Computed values

1. rhombohedral zirconium oxide (Zr3O) in R-3c, (10-10)-oriented surface, thickness t = 6.5 Å: r2SCAN+rVV10 mean density of states in a window of roughly ±0.2 eV centred on EF 0.660 states/eV per atom
2. orthorhombic hafnium molybdenum platinum silicide (Hf2MoPtSi2) in Pmn21, (100)-oriented surface, thickness t = 11.1 Å: r2SCAN+rVV10 mean density of states in a window of roughly ±0.2 eV centred on EF 0.548 states/eV per atom
3. lithium nickel oxide (Li2NiO2), thin (0001)-oriented layer, about 10 Å thick, with copper in place of the outermost lithium: PBEsol mean density of states in a window of roughly ±0.2 eV centred on EF 0.263 states/eV per atom, degree of spin polarisation around EF 46.12 %, largest local spin magnetic moment μ_spin 1.409 μB
4. orthorhombic Sc-Mn-Rh compound Sc2MnRh3 in Cmmm, (010)-oriented surface, thickness t = 13.1 Å: HSE06 mean density of states in a window of roughly ±0.2 eV centred on EF 0.294 states/eV per atom, degree of spin polarisation around EF 0.53 %, largest local spin magnetic moment μ_spin 4.210 μB
5. tetragonal Ta-Co-Ga compound TaCo4Ga3 in I4/mmm, (100)-oriented surface, thickness t = 4.1 Å: r2SCAN+rVV10 mean density of states in a window of roughly ±0.2 eV centred on EF 0.573 states/eV per atom, degree of spin polarisation around EF -64.79 %, largest local spin magnetic moment μ_spin 1.398 μB
6. tetragonal Mg-Sc-Hf-Fe compound MgScHfFe in P4mm, (110)-oriented surface, thickness t = 8.6 Å: r²SCAN mean density of states in a window of roughly ±0.2 eV centred on EF 0.679 states/eV per atom
7. tetragonal Nb-Ru-Fe compound NbRu2Fe in P4/mmm, (110)-oriented surface, thickness t = 8.8 Å: PBEsol mean density of states in a window of roughly ±0.2 eV centred on EF 0.937 states/eV per atom, degree of spin polarisation around EF -1.52 %, largest local spin magnetic moment μ_spin 3.007 μB
8. tetragonal strontium nickel phosphide (SrNi4P2) in P42/mnm, (001)-oriented surface, thickness t = 3.5 Å: r²SCAN (remark: doubtful) mean density of states in a window of roughly ±0.2 eV centred on EF 0.787 states/eV per atom
9. monoclinic W4TaS8Se2 in Cm, free-standing 2D crystal, 2L: rVV10 mean density of states in a window of roughly ±0.2 eV centred on EF 0.265 states/eV per atom
10. Fe-Pt-Pd compound Fe3Pt2Pd, thin (101)-oriented layer, thickness ≈ 10 Å, indexed as {301} in the underlying tetragonal cell, Mn substituted for the outermost Pt: HSE06 mean density of states in a window of roughly ±0.2 eV centred on EF 0.381 states/eV per atom, degree of spin polarisation around EF -36.06 %, largest local spin magnetic moment μ_spin 4.209 μB
11. RuPt4Pd in P4/mmm, (110) surface, 7.7 Å film: HSE06 mean density of states in a window of roughly ±0.2 eV centred on EF 0.951 states/eV per atom
12. orthorhombic tungsten nickel boride (W2NiB2) in Immm: r²SCAN mean density of states in a window of roughly ±0.2 eV centred on EF 0.287 states/eV per atom
13. CaNi2Ga2 in I4/mmm: PBEsol mean density of states in a window of roughly ±0.2 eV centred on EF 0.605 states/eV per atom, GH 28.88 GPa, Hill-averaged Young's modulus 78.83 GPa, elastic constant C11 138.2 GPa, elastic constant C12 58.55 GPa, elastic constant C13 89.02 GPa
14. MnPt3Cu in Cmcm, (010) surface, 9.2 Å film: r²SCAN (remark: not the ground state) mean density of states in a window of roughly ±0.2 eV centred on EF 0.876 states/eV per atom, degree of spin polarisation around EF 23.77 %, largest local spin magnetic moment μ_spin 4.004 μB
15. rhombohedral Ca-Pd-Au compound CaPd3Au2 in R-3m, (0001)-oriented surface, thickness t = 21.0 Å: AM05 mean density of states in a window of roughly ±0.2 eV centred on EF 0.493 states/eV per atom
16. tetragonal Zr-Pd-Ag compound ZrPd5Ag2 in I4/mmm, (100)-oriented surface, thickness t = 6.0 Å: PBEsol mean density of states in a window of roughly ±0.2 eV centred on EF 0.514 states/eV per atom
17. eta-Sn4Au in Ccce, (001)-oriented surface, thickness t = 9.8 Å: optB88-vdW (remark: doubtful) mean density of states in a window of roughly ±0.2 eV centred on EF 0.427 states/eV per atom
18. Nb2CuAl3 in P63/mmc, (10-10) surface, 13.3 Å film: PBEsol mean density of states in a window of roughly ±0.2 eV centred on EF 0.520 states/eV per atom
19. rhombohedral V-Fe compound V7Fe6 in R-3m, (10-11)-oriented surface, thickness t = 11.9 Å: r²SCAN (remark: doubtful) mean density of states in a window of roughly ±0.2 eV centred on EF 0.920 states/eV per atom, degree of spin polarisation around EF 4.75 %, largest local spin magnetic moment μ_spin 3.100 μB
20. orthorhombic lithium ozonide in Imm2: r²SCAN mean density of states in a window of roughly ±0.2 eV centred on EF 0.187 states/eV per atom, Fermi velocity averaged over the Fermi surface 3.559 10⁵ m/s
21. orthorhombic Y-Sc-Au compound Y2ScAu in Imm2: PBEsol mean density of states in a window of roughly ±0.2 eV centred on EF 1.040 states/eV per atom, Fermi velocity averaged over the Fermi surface 2.585 10⁵ m/s
22. orthorhombic Ga3NAsSb in Imm2, (010)-oriented surface, thickness t = 7.8 Å: r2SCAN+SOC (remark: doubtful: the k-mesh, or the interpolation on it, may be too coarse) mean density of states in a window of roughly ±0.2 eV centred on EF 0.143 states/eV per atom
23. tetragonal strontium calcium silicide (SrCaSi4) in I-4m2: optB86b-vdW mean density of states in a window of roughly ±0.2 eV centred on EF 0.277 states/eV per atom
24. tetragonal nickel zirconium phosphide (NiZrP2) in P4/nmm, (100)-oriented surface, thickness t = 3.6 Å: PBEsol mean density of states in a window of roughly ±0.2 eV centred on EF 0.526 states/eV per atom